Computed values

Gd3Si5 on AlAs(001) by r²SCAN with HSE06 band edges (remark: this method failed a lab check: a barrier's change between two contacts on one III–V crystal; this method failed a lab check: a barrier's change between two nitrides or other such compounds on Si or Ge; 4f levels left out) => electron barrier 0.324 eV, hole barrier 1.67 eV
1L-arsenene on a VN(100) electrode by r²SCAN+rVV10 with HSE06 band edges (remark: this method failed a lab check: a barrier's change between two contacts, against spectra) => electron barrier 0.376 eV, hole barrier 1.73 eV
In0.125Ga0.875P/GaAs0.1875P0.8125 on GaP(001) by HSE06 + spin-orbit coupling => electron barrier from the first layer into the second 0.0235 eV, hole barrier from the first layer into the second -0.0874 eV, computed first layer's gap 2.11 eV, computed second layer's gap 2.04 eV
β-AlIn0.5Ga0.5O3/β-Al0.25Ga1.75O3 interface, (−201) orientation, at the in-plane lattice constant of β-Ga2O3 by a dielectric-dependent hybrid + spin-orbit coupling (remark: this method failed a lab check: barrier for holes) => hole barrier from the first layer into the second 0.251 eV
Sc5Si3/Ge(001) interface by r2SCAN => interface energy -0.0990 J/m²
cubic antiperovskite Na3OCl(110)/cubic Y2O3(110) stack by r²SCAN+rVV10 with HSE06 band edges => valence offset (film less substrate) 0.202 eV, conduction offset (film less substrate) -1.82 eV
fcc Cu(111)/cubic CdTe(110) by r²SCAN+rVV10 with HSE06 band edges (remark: this method failed a lab check: a barrier's change between two metals on one substrate) => electron barrier 0.232 eV, hole barrier 1.06 eV; vs experimental value: Cu on CdTe: Schottky barrier for electrons 0.82 eV (300 K, n-type; average where reported values spread), Schottky barrier for holes 0.95 eV
tetragonal TaRu(110)/orthorhombic Si2N2O(010) stack by r²SCAN+rVV10 (remark: this method failed a lab check: work of separation) => work of separation 2.84 J/m²
face-centered cubic Pb(100)/orthorhombic SrH2(100) stack by r²SCAN+rVV10 (remark: this method failed a lab check: work of separation) => work of separation 0.507 J/m²
hexagonal BaAgSb(10-10)/cubic Si(111) stack by r²SCAN+rVV10 with HSE06 band edges => valence offset (film less substrate) 0.846 eV, conduction offset (film less substrate) 0.0856 eV
TiN(001) on SiO2(0001) (quartz structure) by r²SCAN+rVV10 (remark: this method failed a lab check: a work of adhesion's change between two substrates) => work of separation 0.350 J/m², work of adhesion (at most twice the metal's surface energy) 0.349 J/m², contact angle 144 degrees
cubic La2O3(110)/antifluorite Na2O(110) stack by r²SCAN+rVV10 => work of separation 1.63 J/m², shortest distance across 2.22 Å, interface dipole 0.0102 eV